Formula & Case & Theory & Remark & Result \\
\hline
low-density a-InGaZnO4 (ρ = 4.75 g/cm³) & Ga atom (bonded to 5 O at 1.85 to 2.00 Å), defect-free, melt-quenched sample 1 & HSE06 on r²SCAN geometries & such values missed their lab check; a learned potential made the glass & quadrupole coupling C_Q of ⁷¹Ga 17.6 MHz \\
pseudomorphic Cu on Ag(111) & - & r²SCAN+rVV10 & - & biaxial misfit strain (positive if stretched) (against its own fcc (111)) 14.5 % \\
α-quartz silica & pair made of Si-site Ga and Si-site As, net charge 0 e & r2SCAN meta-GGA & - & Bader charge of O (one atom 0.8 Å from the defect's centre) -1.15 e; Bader charge of O (one atom 2.3 Å from the defect's centre) -1.48 e; Bader charge of O (one atom 2.4 Å from the defect's centre) -1.35 e; Bader charge of O (one atom 2.8 Å from the defect's centre, the lower in value of 2 sorts there) -1.49 e; Bader charge of O (one atom 2.8 Å from the defect's centre, the higher in value of 2 sorts there) -1.36 e; Bader charge of O (one atom 2.9 Å from the defect's centre) -1.48 e \\
dimer-reconstructed Ge(100)-(2×1) surface with each dimer atom capped by one Br & etch step (*Ge)2(*GeBr)GeBr → the surface without it + GeBr2(g) (GeBr2 leaving, with its neighbour's Br), 1.28 nm² supercell & rev-vdW-DF2//r²SCAN+rVV10 & r2SCAN+rVV10 missed its lab check on barriers; for the first to leave a perfect terrace & activation barrier 2.04 eV; reverse barrier (from the adsorbed products) 0.07 eV; overall barrier (largest rise from any state to a later one, desorption included) 2.75 eV \\
the reactant complex of the gas-phase abstraction Al(C2H5)3 + OH → Al(CH3CH)(C2H5)2 + H2O & doublet & PBE0-D3(BJ)//ωB97X-D3(BJ) & not checked against measurements & enthalpy at 298 K relative to the separated reactants -257.7 kJ/mol \\
one zinc adatom on unsupported graphene with a 555–777 reconstructed divacancy & - & r²SCAN+rVV10 & not checked against measurements & barrier to pass through the sheet from where it lands 4.66 eV \\
layer-doped Pca21 HfO2 (Al cation fraction 6.25%, adjacent cation planes parallel to the ab plane filled in succession, charge compensated by vacancies on 1.56% of the O sublattice) & mechanically free, Hf30Al2O63 cell, homogeneous polarization reversal along the pathway through the tetragonal polymorph & r2SCAN meta-GGA & not checked against measurements; the tetragonal structure is distorted & switching barrier 65.0 meV per formula unit; energy of the reversed state relative to the start, with the dopants left in place 42.2 meV per formula unit; spontaneous polarization (half the charge switched along c) 44.2 μC/cm² \\
IrSi(011) surface step from SiH4* + F* to SiH3* + HF* (terminating layer Si, crystal axes b < a < c) & - & RPBE//rev-vdW-DF2 & - & activation barrier from the separately adsorbed reactants 1.79 eV \\
diamond cubic silicon & interstitial Ar, neutral charge state & HSE06 hybrid DFT & - & distance from Ar to Si (the 4 nearest Si) 2.52 Å; stretching force constant between Ar and Si (the 4 nearest Si) 4.6 eV/Å²; distance from Ar to Si (the 5th to 10th nearest Si) 2.80 Å; stretching force constant between Ar and Si (the 5th to 10th nearest Si) 3.0 eV/Å² \\
amorphous In-Ga-Zn-O (In:Ga:Zn = 1:3:6) & O atom (bonded to 1 In, 1 Ga and 2 Zn; 2.72 Å from the defect) at an O vacancy (charge 0; the missing O was bonded to 1 In, 1 Ga and 2 Zn; nearest metals Ga at 1.7 Å, Zn at 1.7 Å, Zn at 1.9 Å, In at 2.8 Å and Ga at 3.5 Å) & r2SCAN meta-GGA & such values missed their lab check; a learned potential made the glass & quadrupole coupling C_Q of ¹⁷O -2.45 MHz; field-gradient asymmetry η 0.34 \\
Si(CH3)3(OC(CH3)(CHC(CH3)(O)))* → acac* + Si(CH3)3* on Ir(111) & acac: acetylacetonate & harmonic transition-state theory on r²SCAN+rVV10//rev-vdW-DF2 & the same calculation in rev-vdW-DF2 missed its lab check on barriers & log10 of the forward rate constant in s⁻¹ (200 °C) -1.7; log10 of the forward rate constant in s⁻¹ (300 °C) 0.8; log10 of the forward rate constant in s⁻¹ (400 °C) 2.6; log10 of the backward rate constant in s⁻¹ (300 °C, per site at unit coverages) -0.1; log10 of the reaction probability per collision from the gas (300 °C) 0.0 \\
polar orthorhombic (Pca21) ZrO2 with Be on 3.12% of the cation sites and compensating vacancies on 1.56% of the O sites & (111) film, +2% biaxial strain, Zr31BeO63 SQS cell, single domain, axis 1 = long axis, axis 3 ∥ P (fluorite reference) & r²SCAN+rVV10 & not checked against measurements & elastic constant C11 276 GPa; elastic constant C22 352 GPa; elastic constant C33 353 GPa; elastic constant C23 107 GPa; elastic constant C13 78 GPa; elastic constant C12 98 GPa \\
gaseous Hf(NH3) & name: amminehafnium & binary-encounter-Bethe (BEB) theory on Hartree-Fock orbitals with an ωB97M-V threshold & not checked against measurements; Hartree-Fock's electronic state may differ from DFT's & peak total electron-impact ionization cross section 12.3 Å²; electron energy at the peak of the ionization cross section 40 eV \\
adsorbed palladium cluster of 4 atoms on clean AlN(10-10) & lowest-lying isomer found, unreacted with the support & r²SCAN+rVV10 & this method missed its lab check & binding energy per atom against isolated adatoms (positive if bound) 0.41 eV; energy to detach one atom as an isolated adatom 0.70 eV; binding energy per atom against free atoms (positive if bound) 3.46 eV; energy to split into adsorbed clusters of 2 and 2 atoms 0.87 eV \\
Al(Me-amd)(CH3)2 adsorbed on Ru(0001) & Me-amd: N,N'-dimethylacetamidinate & rev-vdW-DF2 & a bond is so stretched that an adsorbate may be little more than its pieces; some starts fell apart, so it may be short-lived & zero-point energy change on adsorption -0.01 eV; net Bader charge on the adsorbate 0.07 e; work function change on adsorption (one adsorbate per 1.02 nm²) -1.44 eV; highest harmonic wavenumber of the adsorbate 3042 cm-1 \\
P at the coincidence interface of Cu(111) with Ta-terminated WC-type TaN(0001) & substituting on the most compressed Cu site, one solute atom per 0.66 nm², matched at 4:3 surface cells, rotated by 30°, TaN strained by -0.6% and -0.6% & r2SCAN meta-GGA & not checked against measurements; an idealized interface, with no sites tried inside the TaN & segregation energy from a substitutional site in bulk Cu (negative if bound) -0.02 eV \\
3C-SiC (F-43m) with Ga on 3.7% of the C sites (1.8×10²¹ cm⁻³) & periodic array of neutral dopants, at the undoped r2SCAN lattice, no spin-orbit coupling & LAK on r²SCAN geometries & not checked against measurements; the valence band edge is ill-defined & calculated mean energy of the second-lowest majority-spin impurity band in the gap (above the valence band edge) 1.10 eV; calculated bottom of the second-lowest majority-spin impurity band in the gap (above the valence band edge) 0.74 eV; calculated top of the second-lowest majority-spin impurity band in the gap (above the valence band edge) 1.46 eV; filling of the second-lowest majority-spin impurity band in the gap 99 %; share on Ga of the second-lowest majority-spin impurity band in the gap 31 %; share on Ga's neighbors of the second-lowest majority-spin impurity band in the gap 25 % \\
free pair of neutral scandium and iodine atoms & pair energy minus the sum of the isolated-atom energies, lowest state found & scalar-relativistic PBE0 & not checked against measurements & interaction energy (0.25 Å apart) 11301.7 eV; interaction energy (0.3 Å apart) 7302.2 eV; interaction energy (0.35 Å apart) 4930.9 eV; interaction energy (0.4 Å apart) 3466.5 eV; interaction energy (0.45 Å apart) 2524.7 eV; interaction energy (0.5 Å apart) 1882.7 eV \\
H_i near the Si3N4/GaN interfaces (polar faces of GaN) & in amorphous Si3N4, 1.8 Å from interface 2 with N-face GaN(000-1), bonded to 1 N in charge state +1 and to 1 Si in charge state -1 & TASK & one site in one model; a metastable level in HSE06; the H stays a proton, with its electrons on the stack's own atoms; its depth differs with its charge; the same calculation in HSE06 missed its lab check & transition level above valence band of GaN (0/-1) 2.42 eV \\
wz-AlN:Zn,Hf with 12.5% Zn and 12.5% Hf as percentages of all cation sites & zero pressure, one Al36Zn6Hf6N48 SQS & r²SCAN+rVV10 & - & longitudinal sound speed along c at open circuit 8.06 km/s \\
ZrF3(OH)⁻(g) → ZrF2(OH)⁻(g) + F(g) & - & ωB97M-V//ωB97X-D3(BJ) & not checked against measurements & dissociation energy at 0 K 6.18 eV \\
free pair of neutral selenium and xenon atoms & lowest-energy electronic solution found, head-on encounter, energy as E_CM & scalar-relativistic r²SCAN & not checked against measurements & distance of closest approach (at 1 eV) 2.341 Å; distance of closest approach (at 3 eV) 2.067 Å; distance of closest approach (at 10 eV) 1.792 Å; distance of closest approach (at 30 eV) 1.525 Å; distance of closest approach (at 100 eV) 1.210 Å; distance of closest approach (at 300 eV) 0.933 Å \\
gas-phase reaction MoOCl3 + SiH4 → Mo(O)HCl2 + SiH3Cl & - & transition-state theory on CCSD(T)//PBE0-D3(BJ) & not checked against measurements & log10 of the rate per molecule in s⁻¹ under 100 Pa of the co-reactant (200 °C) -3.7; log10 of the rate per molecule in s⁻¹ under 100 Pa of the co-reactant (300 °C) -2.6; log10 of the rate per molecule in s⁻¹ under 100 Pa of the co-reactant (400 °C) -1.9 \\
hydroxyl-covered α-Al2O3(0001) surface bearing 15.3 bridging OH groups nm⁻² & reaction O-H* + InMe3 → O-InMe2* + CH4 (first ligand exchange), 1.37 nm² supercell & r²SCAN+rVV10 & - & zero-point correction to the activation barrier (from the adsorbed state) -0.14 eV; zero-point correction to the transition-state energy (relative to the separated reactants) -0.08 eV; zero-point correction to the adsorption energy before reaction 0.07 eV; zero-point correction to the reaction energy (from the separated reactants to the separated products) 0.00 eV \\